Simulation summary

Ga3AlAs4 in P3m1, (11-20) surface, 6.1 Å film / GGA-PBEsol / electron affinity (EA) 4.40 eV
CdZn₃O₄ in P3m1, #156, neutral missing O atom (site 1 of 4), 32-atom cell, from the pure elements / DFT-LDA (remark: doubtful: it includes the strain energy of another functional's geometry) / energy of formation 4.81 eV